{"compound": "Br1 I2 Nb1 O1", "space_group": "C2, No. 5", "system": "neutral oxygen monovacancy, 30-atom supercell", "method": "r²SCAN+D3(BJ)", "mean outward shift of the defect site's first shell of neighbours [Å]": 0.209, "largest shift of a host atom [Å]": 0.392}
{"compound": "Al1 Be1 Ga1 Te4", "space_group": "I-4, No. 82", "system": "neutral aluminum-on-gallium antisite defect, 35-atom supercell", "method": "DFT (r2SCAN)", "mean outward shift of the defect site's first shell of neighbours [Å]": -0.006, "largest shift of a host atom [Å]": 0.010}
{"compound": "B1 Ni2", "space_group": "Fm-3m, No. 225", "system": "neutral boron monovacancy, 24-atom supercell", "method": "DFT (r2SCAN)", "mean outward shift of the defect site's first shell of neighbours [Å]": 0.019, "largest shift of a host atom [Å]": 0.066}
{"compound": "As10 Te3", "space_group": "R-3m, No. 166", "system": "neutral arsenic-on-tellurium antisite defect (3-fold site), 52-atom supercell", "method": "r²SCAN+D3(BJ)", "mean outward shift of the defect site's first shell of neighbours [Å]": -0.304, "largest shift of a host atom [Å]": 0.427}
{"compound": "Al2 Pd1 Sc4 Zn1", "space_group": "R-3m, No. 166", "system": "neutral aluminum monovacancy, 32-atom supercell", "method": "DFT (r2SCAN)", "mean outward shift of the defect site's first shell of neighbours [Å]": -0.102, "largest shift of a host atom [Å]": 0.341}
{"compound": "Al4 Co1 Cu1", "space_group": "P3m1, No. 156", "system": "neutral cobalt monovacancy, 24-atom supercell", "method": "DFT (r2SCAN)", "remark": "doubtful: the result may have an error that comes from the set-up or the analysis", "mean outward shift of the defect site's first shell of neighbours [Å]": -0.065}
{"compound": "ordered CdS0.5Se0.5", "space_group": "Cm, No. 8", "system": "neutral sulfur monovacancy (site 2 of 2), 32-atom supercell", "method": "hybrid DFT (HSE06)", "mean outward shift of the defect site's first shell of neighbours [Å]": -0.173, "largest shift of a host atom [Å]": 0.829}
{"compound": "Al1 Ca2 Ge4 Pt3", "space_group": "P-4m2, No. 115", "system": "neutral platinum monovacancy (8-fold site), 30-atom supercell", "method": "DFT (r2SCAN)", "mean outward shift of the defect site's first shell of neighbours [Å]": 0.024, "largest shift of a host atom [Å]": 0.133}
{"compound": "C4 Hf2 Nb1 Ta1", "space_group": "R-3m, No. 166", "system": "neutral tantalum monovacancy, 32-atom supercell", "method": "DFT (r2SCAN)", "mean outward shift of the defect site's first shell of neighbours [Å]": 0.083, "largest shift of a host atom [Å]": 0.085}
{"compound": "hexagonal HoH3O3", "system": "neutral holmium monovacancy, 28-atom supercell", "method": "DFT (PBEsol)", "mean outward shift of the defect site's first shell of neighbours [Å]": -0.215, "largest shift of a host atom [Å]": 0.708}
{"compound": "Cd3 Mg2 S8 Zn3", "space_group": "Pm, No. 6", "system": "neutral zinc-on-cadmium antisite defect (site 1 of 3), 32-atom supercell", "method": "DFT (r2SCAN)", "mean outward shift of the defect site's first shell of neighbours [Å]": -0.161, "largest shift of a host atom [Å]": 0.202}
{"compound": "Bi1 In2 Ni8", "space_group": "P4/mmm, No. 123", "system": "neutral indium monovacancy, 44-atom supercell", "method": "DFT (r2SCAN)", "mean outward shift of the defect site's first shell of neighbours [Å]": -0.144, "largest shift of a host atom [Å]": 0.207}
{"compound": "Ca2 In8 Rh1", "space_group": "P4/mmm, No. 123", "system": "neutral indium monovacancy (site 2 of 3), 33-atom supercell", "method": "DFT (r2SCAN)", "mean outward shift of the defect site's first shell of neighbours [Å]": -0.035, "largest shift of a host atom [Å]": 0.093}
{"compound": "MgNi9Sb2", "space_group": "P4/mmm", "system": "neutral Ni-on-Mg antisite, 48-atom cell", "method": "DFT (PBEsol)", "mean outward shift of the defect site's first shell of neighbours [Å]": -0.066, "largest shift of a host atom [Å]": 0.072}
{"compound": "Po", "space_group": "R-3m", "system": "neutral Po vacancy, 32-atom cell", "method": "DFT (PBEsol)", "mean outward shift of the defect site's first shell of neighbours [Å]": 0.019, "largest shift of a host atom [Å]": 0.046}
{"compound": "Cd2 Mg2 Se1 Te3", "space_group": "Pmm2, No. 25", "system": "neutral cadmium monovacancy (next to 2 Se and 2 Te), 32-atom supercell", "method": "hybrid DFT (HSE06)", "mean outward shift of the defect site's first shell of neighbours [Å]": -0.338, "largest shift of a host atom [Å]": 0.812}
{"compound": "As4 B5 Ga3 N4", "space_group": "Cm, No. 8", "system": "neutral nitrogen monovacancy (site 1 of 4), 32-atom supercell", "method": "DFT (r2SCAN)", "mean outward shift of the defect site's first shell of neighbours [Å]": 0.244, "largest shift of a host atom [Å]": 0.646}
{"compound": "Pt2 Se2 Y7", "space_group": "Imm2, No. 44", "system": "neutral platinum monovacancy, 33-atom supercell", "method": "DFT (r2SCAN)", "mean outward shift of the defect site's first shell of neighbours [Å]": -0.026, "largest shift of a host atom [Å]": 0.136}
{"compound": "Co1 Ge1 Y1", "space_group": "P4/nmm, No. 129", "system": "neutral germanium monovacancy, 24-atom supercell", "method": "DFT (r2SCAN)", "mean outward shift of the defect site's first shell of neighbours [Å]": 0.069, "largest shift of a host atom [Å]": 0.102}
{"compound": "Al4 Co2 Pt1 Ru1", "space_group": "R-3m, No. 166", "system": "neutral cobalt monovacancy, 32-atom supercell", "method": "DFT (r2SCAN)", "mean outward shift of the defect site's first shell of neighbours [Å]": -0.055, "largest shift of a host atom [Å]": 0.076}
{"compound": "Cl2 Li1", "space_group": "P-1, No. 2", "system": "neutral chlorine-on-lithium antisite defect, 24-atom supercell", "method": "DFT (PBEsol)", "mean outward shift of the defect site's first shell of neighbours [Å]": 0.165, "largest shift of a host atom [Å]": 0.346}
{"compound": "Ge1 La3 Pt3", "space_group": "P-1, No. 2", "system": "neutral lanthanum monovacancy (7-fold site), 28-atom supercell", "method": "DFT (r2SCAN)", "mean outward shift of the defect site's first shell of neighbours [Å]": 0.120, "largest shift of a host atom [Å]": 0.471}
{"compound": "Fe1 Li1 O4 P1", "space_group": "Cmcm, No. 63", "system": "neutral phosphorus-on-lithium antisite defect, 28-atom supercell", "method": "DFT (r2SCAN)", "mean outward shift of the defect site's first shell of neighbours [Å]": 0.093, "largest shift of a host atom [Å]": 0.208}
{"compound": "In1 O1 Y2 Zr1", "space_group": "P4/mmm, No. 123", "system": "neutral zirconium-on-yttrium antisite defect, 30-atom supercell", "method": "DFT (r2SCAN)", "mean outward shift of the defect site's first shell of neighbours [Å]": -0.020, "largest shift of a host atom [Å]": 0.110}